[r²SCAN] Ga6Al2N3As5 (P1, triclinic), oxygen substituting for nitrogen (site 2 of 3), 1 out of 6: calculated gap between filled and empty levels = 0.000 eV
[PBE0] VH4O2Cl2 (C2/m), S substituting for Cl, 1 in 10 (remark: not the ground state): calculated gap between filled and empty levels = 2.016 eV, net spin moment of the cell = 14 μB, largest spin moment on one atom = 2.416 μB
[GGA-PBEsol] Ge11Si (R3, rhombohedral), neutral silicon self-interstitial, 48-atom host supercell: calculated gap between filled and empty levels = 0.000 eV
[GGA-PBEsol] stannite-type Cu2ZnGeSe4, lithium substituting for germanium, 1 out of 4: calculated gap between filled and empty levels = 0.000 eV
[HSE] stannite-type Cu2CdSnTe4: calculated gap between filled and empty levels = 0.771 eV
[PBE0-1/3] Ca3SiO (Imma, orthorhombic), titanium substituting for calcium (11-fold site), with 8.33% titanium (remark: doubtful: the moment doesn't fit the electron count, so bands are partly filled on this k-mesh): calculated gap between filled and empty levels = 0.000 eV, net spin moment of the cell = 1 μB, largest spin moment on one atom = 0.950 μB
[GGA-PBEsol] HgZn3SeTe3 (Amm2), Al substituting for Zn (next to 1 Se and 3 Te), 1 in 12: calculated gap between filled and empty levels = 0.000 eV
[HSE] TlMo2O2Cl7 (P-1, triclinic): calculated gap between filled and empty levels = 2.470 eV, largest spin moment on one atom = 0.894 μB
[LDA] ZnInNO (Pca21, orthorhombic), neutral antisite indium on the zinc sublattice, 32-atom host supercell: calculated gap between filled and empty levels = 0.000 eV
[CAM-B3LYP] ordered Rb0.5K0.5PbI3 (R3, rhombohedral), tellurium substituting for iodine (site 1 of 2), 1 out of 18: calculated gap between filled and empty levels = 3.627 eV, net spin moment of the cell = 1 μB, largest spin moment on one atom = 0.689 μB
[HSE] CoCNO2H5Cl2 (C2/c, monoclinic), neutral chlorine vacancy, 48-atom host supercell: calculated gap between filled and empty levels = 0.937 eV, net spin moment of the cell = 11 μB, largest spin moment on one atom = 2.661 μB
[GGA-PBEsol] stannite Cu2CdSiTe4, hafnium substituting for cadmium, 1 out of 4: calculated gap between filled and empty levels = 0.000 eV
[r²SCAN] ordered SnSe0.25Te0.75 (P2/c, monoclinic), arsenic substituting for selenium, 1 out of 4: calculated gap between filled and empty levels = 0.000 eV
[r²SCAN] HfPdSi (Pnma, orthorhombic), neutral aluminum at an interstitial site, 24-atom host supercell: calculated gap between filled and empty levels = 0.000 eV
[GGA-PBEsol] ordered PbSnSe0.75Te1.25 (Cm, monoclinic), thallium substituting for lead (site 2 of 3), with 12.5% thallium: calculated gap between filled and empty levels = 0.000 eV
[LDA] NbAs2 (C2/m, monoclinic), bismuth substituting for arsenic (8-fold site), 1 out of 24: calculated gap between filled and empty levels = 0.000 eV
[GGA-PBEsol] SnGeBi2Se5 (Cm, monoclinic), antimony substituting for tin, 1 out of 4: calculated gap between filled and empty levels = 0.000 eV, calculated widest gap near the Fermi level = 0.225 eV
[SCAN+rVV10] In2AlAsSb2 (P3m1, trigonal): calculated gap between filled and empty levels = 0.000 eV
[DSH] AlNbO4 (F-43m, cubic), phosphorus substituting for oxygen, 1 out of 16: calculated gap between filled and empty levels = 4.822 eV, net spin moment of the cell = 1 μB
[LAK] CsSnSb (P63mc), Si substituting for Sb, 1 in 8 (remark: doubtful: the moment doesn't fit the electron count, so bands are partly filled on this k-mesh): calculated gap between filled and empty levels = 0.000 eV
[HSE] Ba2UCu2Se5 (C2/m, monoclinic): calculated gap between filled and empty levels = 1.301 eV, largest spin moment on one atom = 1.965 μB
[HSE] rhombohedral beta-CuCNS, tellurium substituting for nitrogen, 1 out of 13 (remark: doubtful: differences from other cells or methods may come from unequal k-meshes, smearings or other settings): calculated gap between filled and empty levels = 1.011 eV
[HSE] In2Ga3AlP6 (Pm, monoclinic), lead substituting for gallium (site 2 of 3), 1 out of 6: calculated gap between filled and empty levels = 0.000 eV
[DD-RSH-CAM] Fr2PtH4 (I4/mmm, tetragonal), neutral hydrogen vacancy, 28-atom host supercell: calculated gap between filled and empty levels = 2.440 eV, net spin moment of the cell = 1 μB, largest spin moment on one atom = 0.146 μB